Computed values

Compound; Symmetry; Case; Theory; Remark; Result
gas-phase reaction Cu(MeCp) → Cu + MeCp; -; -; a collision-limit estimate on CCSD(T)//PBE0-D3(BJ); "not checked against measurements; the program warned about an electronic state"; "log10 of an upper bound on the high-pressure rate constant in s⁻¹ at 200 °C -10.4; log10 of an upper bound on the high-pressure rate constant in s⁻¹ at 300 °C -5.7; log10 of an upper bound on the high-pressure rate constant in s⁻¹ at 400 °C -2.3"
α-Al2O3; R-3c; C on O's site next to interstitial H, net spin 1 μB at charge +2 and 0 μB at charge +1, in a metastable form at charge +2; DD-r²SCAN; "one charge is never the lowest (negative U); such barriers missed their lab check, and real ones can be far lower"; "hole capture barrier Eb (classical, CCD, initial charge state q = +1) 0.29 eV; ΔEb for h⁺ capture (Marcus), initial charge state +1 0.13 eV"
rearranged form of hydroxylated tetragonal SrTiO3(001), SrO-ended, with OH that bridge two Sr and lattice OH, after replacing 5.0 OH per nm² by Br; -; removal of one surface atom as SrBr2(g), 1.21 nm² cell; r²SCAN+rVV10; "not checked against measurements; a rebuilt layer, which a real surface needn't reach; an upper bound"; ΔE_removal at the most favorable site found, with any ligands drawn from the surface 3.90 eV
pentatitanium trisilicide (Ti5Si3); P6_3/mcm; B interstitial migration; r²SCAN+rVV10 on rescaled r²SCAN geometries; not checked against measurements; "Em along [001] (no ZPE) 2.90 eV; migration energy Em along [001] including r2SCAN ZPE 2.87 eV"
the reaction AlH(CH3)2* → Al(CH3)2* + H* on Al/Co-terminated CoAl(110) precovered with 6.6 CO per nm²; -; 0.91 nm² cell; harmonic transition-state theory on optB88-vdW//rev-vdW-DF2; "the same calculation in rev-vdW-DF2 missed its lab check on clean surfaces' barriers; only an estimate, as no saddle converged"; "200 °C forward rate constant, log10(k/s⁻¹) 10.2; 300 °C forward rate constant, log10(k/s⁻¹) 10.6; 400 °C forward rate constant, log10(k/s⁻¹) 10.9; log10(k_rev/s⁻¹) at 300 °C, per site at unit coverages 7.8; common logarithm of the reaction probability per surface collision from the gas phase at 300 °C, layer blocking not included 0.0"
(Sr, Nb) co-doped monoclinic ZrO2 (P21/c) with 3.12% Sr and 6.25% Nb on the cation sites; -; stress-free, one quasi-random Zr29Nb2SrO64 cell; HSE06; not checked against measurements; calculated energy gap (counting any defect levels) 4.66 eV
silylation channel of the gas-phase MoI4 + SiHCl3 reaction leading to Mo(SiCl3)I3 + HI; -; -; ωB97X-D3(BJ) (ωB97X-V for some structures); -; "entropy of activation along the spin-triplet route from free reactants at 298 K (1 bar standard state) -159.6 J/(mol K); zero-point correction to the triplet barrier height measured from the separated reactants -8.8 kJ/mol"
amorphous ternary oxide containing gallium and zinc in a mole ratio of 1 to 2; -; Zn atom (bonded to 4 O at 1.96 to 2.01 Å), defect-free, quenched sample 3; LAK on r²SCAN geometries; "such values missed their lab check; a learned potential made the glass; the sign means little, as η is near 1"; ⁶⁷Zn NMR quadrupolar coupling parameter C_Q -4.5 MHz
otherwise clean GaSb(110); -; "reaction PH2* + H* → PH* + H2(g) (elimination from an adsorbed fragment; the group's H leaves with the other site's H) at two bonded surface atoms (Ga-PH2 and Sb-H), 1.58 nm² cell"; rev-vdW-DF2//r²SCAN+rVV10; "not checked against measurements; a higher saddle may lie on the way"; "barrier height 1.13 eV; reverse barrier from the adsorbed products 0.84 eV"
a shorted capacitor of tetragonal (P4mm) PbTiO3 (001) between Al(001) electrodes; -; 16 cation planes thick, ending in TiO2 below and PbO above, fcc Al strained to fit the film, abrupt single-domain model, at the top electrode; LDA on r²SCAN+rVV10 geometries; "the same calculation in r2SCAN+rVV10 missed its lab check; carriers spilled into the film in r2SCAN+rVV10, so barriers and fields reflect a pinned band edge, not the interface; an electrode reconstructed; sensitive to the k-mesh; includes any change in the interface's bonding"; Φn(P away from electrode) − Φn(P toward electrode) -0.03 eV
tungsten(IV) sulfide (WS2); -; knocked-on sulfur atom, 2H polytype, bonded to 3 W, 150-atom cell at 0 K, at r2SCAN+rVV10's lattice, kicked along [0.8 -1 0.2 -0.14], 60° from pointing at a bonded neighbour, on a line that passes 1.4 Å from the S atom 2.8 Å ahead, one trajectory after a recoil of 14.3 eV; PBEsol on r²SCAN geometries; not checked against measurements; E_stored (relaxed defect configuration) 6.07 eV
Si3N4 on the polar faces of GaN; -; "N atom (bonded to 1 H at 1.01 Å and 2 Si at 1.68 to 1.72 Å; 1.5 Å from the defect's centre; 4.8 Å into the amorphous Si3N4 from the interface at the Ga face (0001) of GaN) at an N vacancy (charge +3; 3.7 Å into the amorphous Si3N4 from the interface at the Ga face (0001) of GaN) in a stack"; r²SCAN ΔSCF on HSE06 geometries; "atoms' shifts narrowly missed their lab check; one small model of the interface; includes a wider rearrangement of the stack; a bond of the stack has broken; a lower structure may be missing; includes this model's interface dipole"; N 1s core-level shift relative to the mean binding energy inside defect-free GaN 1.86 eV